First-principles data

1. hexagonal diamond Si (space group P63/mmc), (10-10) surface, 6.6 Å film, hydrogen-capped: DFT (PBEsol) surface energy relative to the bulk and H2 molecules 0.181 J/m²
2. cubic perovskite caesium cadmium fluoride (space group Pm-3m), Hg_Cd defect, 1 in 8: DFT (PBEsol) calculated widest gap near the Fermi level 2.342 eV, calculated gap between filled and empty levels 2.342 eV
3. hexagonal LaY (space group P-6m2): SevenNet-0 (machine-learned potential) shear modulus (Hill average) 4.74 GPa, Young's modulus (Hill average) 13.53 GPa, elastic constant C11 37.13 GPa, elastic constant C12 28.09 GPa, elastic constant C13 28.27 GPa, elastic constant C33 36.11 GPa
4. trigonal ReMoWO9 (space group P3m1): DFT (r2SCAN) density of states within about 0.4 eV of the Fermi level 0.141 states/eV per atom